First-principles data

We ran DFT-HSE06 on the In3Rh2(0001) surface (P-3m1) (10.9 Å thick film) (remark: doubtful) and found that its work function is 4.26 eV.
We ran HSEsol on a (001) film of Zr3As2 (about 10 Å thick, with Ti for the outermost Zr) (remark: doubtful) and found that its work function is 3.84 eV.
When the (10-10) surface of LuCuIn (P-62m) (6.3 Å film) is calculated with AM05, the work function is 2.87 eV.
We ran OFR2 on the RuSb(010) surface (Pnma) (9.5 Å thick film) and found that its work function is 4.49 eV.
We ran DFT-r2SCAN on a (10-10) film of Hf2Ni4ZnIn (about 7 Å thick) and found that its work function is 3.98 eV.
We ran r2SCAN+rVV10 on a (110) film of NbO (about 10 Å thick, with W for the outermost Nb) and found that its work function is 4.34 eV.
We ran DFT-PBEsol on the Rh2ZrHf3(110) surface (P4/mmm) (9.2 Å thick film) and found that its work function is 3.94 eV.
We ran DFT-HSE06 on the SnRu5Ti4(110) surface (P4/mmm) (4.3 Å thick film) and found that its work function is 4.50 eV.
When the MnPdCaGe2(100) surface (I-4m2) (4.1 Å thick film) is calculated with DFT-r2SCAN, the work function is 3.52 eV.
We ran DFT-PBEsol on a (10-10)-oriented film of Al3PdIr2Zr3 (slab thickness of about 12 Å, indexed in the ordered cell, Zr atoms nearest the surface replaced with Ta) and found that its work function is 4.64 eV.
When the ZnNiYSi2(100) surface (I-4m2) (5.9 Å thick film) is calculated with DFT-PBEsol, the work function is 4.37 eV.
We ran optB88-vdW on a (10-10) film of Nb6CN2 (about 9 Å thick (on the ordered crystal's own axes), with Ta for the outermost Nb) and found that its work function is 4.09 eV.
When the (100) surface of niobium diarsenide (NbAs2) (C2/m) (12.2 Å thick film) is calculated with DFT-r2SCAN, the work function is 4.84 eV.
We ran DFT (LDA) on the NiRu4Zr5(101) surface (P4/mmm) (9.5 Å thick film) and found that its work function is 3.34 eV.
When the RbO2F2(100) surface (C2/m) (13.3 Å thick film) is calculated with HSEsol, the work function is 6.78 eV.
We ran DFT-PBEsol on the NiCoMo2Si2(11-20) surface (R3m) (7.7 Å thick film) and found that its work function is 4.77 eV.